DFT results

crystal, symmetry, functional, result
Zn₂CsAsH₂, Cmcm, DFT-r2SCAN, Zn–H nearest-neighbor distance 1.75 Å; Zn–As nearest-neighbor distance 2.53 Å; Cs–H nearest-neighbor distance 3.47 Å
BaRb₆Cl₈, Fm3̄m, r²SCAN+rVV10, Ba–Cl nearest-neighbor distance 3.04 Å; Rb–Cl nearest-neighbor distance 3.29 Å
Ag₂TeSeS₂, Cc, DFT-r2SCAN, Te–S nearest-neighbor distance 2.36 Å; Ag–S nearest-neighbor distance 2.50 Å; Te–Se nearest-neighbor distance 2.55 Å
VPbCa₂Cl₈, P2/m, r²SCAN+U+rVV10, V–Cl nearest-neighbor distance 2.51 Å; Ca–Cl nearest-neighbor distance 2.73 Å; Pb–Cl nearest-neighbor distance 2.83 Å
InHCl, I4/mmm, r²SCAN+rVV10, shortest H–H distance 0.75 Å; H–Cl nearest-neighbor distance 2.75 Å; In–Cl nearest-neighbor distance 2.81 Å
Cr₂TlRb₃O₈, P3̄m1, DFT-r2SCAN, Cr–O nearest-neighbor distance 1.62 Å; Tl–O nearest-neighbor distance 2.69 Å; Rb–O nearest-neighbor distance 2.73 Å
Sc₆BiSe₃S₂, C2/m, DFT-r2SCAN, Sc–S nearest-neighbor distance 2.57 Å; Sc–Se nearest-neighbor distance 2.65 Å; Bi–Sc nearest-neighbor distance 2.86 Å
WV, Imma, DFT-r2SCAN, V–W nearest-neighbor distance 2.64 Å
Y₅Ge₆, Cmmm, DFT-r2SCAN, shortest Ge–Ge distance 2.43 Å; Y–Ge nearest-neighbor distance 2.89 Å
Cs₆OS₂, P2₁/c, r²SCAN+rVV10, Cs–O nearest-neighbor distance 2.73 Å; Cs–S nearest-neighbor distance 3.40 Å
Zr₅Si₂P₂, Cmce, DFT-r2SCAN, shortest Si–Si distance 2.48 Å; Zr–P nearest-neighbor distance 2.69 Å
In₃PtNi₂Y₃, P6̄2m, DFT-r2SCAN, Ni–In nearest-neighbor distance 2.77 Å; Pt–In nearest-neighbor distance 2.78 Å; Y–Ni nearest-neighbor distance 2.98 Å
SmPm₂NdN₄, P2/m, DFT-r2SCAN, Pm–N nearest-neighbor distance 2.54 Å; Sm–N nearest-neighbor distance 2.54 Å; Nd–N nearest-neighbor distance 2.56 Å
SnGa₃Pt₂Ba₂, Cm, DFT-r2SCAN, Pt–Ga nearest-neighbor distance 2.57 Å; Pt–Sn nearest-neighbor distance 2.72 Å; Ba–Pt nearest-neighbor distance 3.30 Å
PtPd₆Sr₃B₂, R3̄m, DFT-r2SCAN, Pd–B nearest-neighbor distance 2.15 Å; Pd–Pt nearest-neighbor distance 2.89 Å; Sr–Pd nearest-neighbor distance 3.16 Å; Sr–Pt nearest-neighbor distance 3.27 Å
Y2Ir3Ge5, Ibam, DFT-r2SCAN, Ir–Ge nearest-neighbor distance 2.37 Å; Y–Ge nearest-neighbor distance 2.96 Å
RhZr₂As, Amm2, DFT-r2SCAN, Rh–As nearest-neighbor distance 2.64 Å; Zr–Rh nearest-neighbor distance 2.76 Å
NiPd(BO3)2, R-3, r²SCAN+U, B–O nearest-neighbor distance 1.37 Å; Pd–O nearest-neighbor distance 2.01 Å; Ni–O nearest-neighbor distance 2.06 Å
LaSc2MgPd4, R-3m, DFT-r2SCAN, Mg–Pd nearest-neighbor distance 2.66 Å; Sc–Pd nearest-neighbor distance 2.76 Å; La–Pd nearest-neighbor distance 3.16 Å
InPtCa₂O₆, P2₁/c, DFT-r2SCAN, Pt–O nearest-neighbor distance 1.99 Å; In–O nearest-neighbor distance 2.14 Å; Ca–O nearest-neighbor distance 2.31 Å
YTl₂NaF₆, C2/m, DFT-r2SCAN, Y–F nearest-neighbor distance 2.17 Å; Na–F nearest-neighbor distance 2.28 Å; Tl–F nearest-neighbor distance 2.82 Å
Ca6TeS4, Cmcm, r²SCAN+rVV10, Ca–S nearest-neighbor distance 2.75 Å; Ca–Te nearest-neighbor distance 3.14 Å
C₂₀H₁₂N₄NiS₈, P1̄, r²SCAN+rVV10, C–H nearest-neighbor distance 1.09 Å; C–N nearest-neighbor distance 1.16 Å; shortest C–C distance 1.36 Å; C–S nearest-neighbor distance 1.72 Å; Ni–S nearest-neighbor distance 2.13 Å
Ru₄NbZr₃, Pmmm, DFT-r2SCAN, Nb–Ru nearest-neighbor distance 2.75 Å; Zr–Ru nearest-neighbor distance 2.77 Å
La2Pt4GaGe3, P-4m2, DFT-r2SCAN, Pt–Ge nearest-neighbor distance 2.48 Å; Pt–Ga nearest-neighbor distance 2.54 Å; La–Ga nearest-neighbor distance 3.32 Å
BeRb₂SiO₄, Fddd, DFT-r2SCAN, Si–O nearest-neighbor distance 1.64 Å; Be–O nearest-neighbor distance 1.65 Å; Rb–O nearest-neighbor distance 2.99 Å
RaK₃I₄, P6₃/mmc, r²SCAN+rVV10, K–I nearest-neighbor distance 3.47 Å; Ra–I nearest-neighbor distance 3.72 Å
Sn₃Pd₄Sr₄, C2/c, DFT-r2SCAN, Pd–Sn nearest-neighbor distance 2.66 Å; Sr–Pd nearest-neighbor distance 3.09 Å
Rb2GeTe2Se, C2/m, r²SCAN+rVV10, Ge–Se nearest-neighbor distance 2.45 Å; Ge–Te nearest-neighbor distance 2.52 Å; Rb–Te nearest-neighbor distance 3.55 Å
NiOCl, Pmmn, r²SCAN+U+rVV10, Ni–O nearest-neighbor distance 1.93 Å; Ni–Cl nearest-neighbor distance 2.27 Å
CuSm₂RbSe₄, Cmcm, r²SCAN+rVV10, Cu–Se nearest-neighbor distance 2.45 Å; Sm–Se nearest-neighbor distance 2.86 Å; Rb–Se nearest-neighbor distance 3.30 Å
Sn₂Ca₆O, P3̄m1, DFT-r2SCAN, Ca–O nearest-neighbor distance 2.39 Å; Ca–Sn nearest-neighbor distance 3.46 Å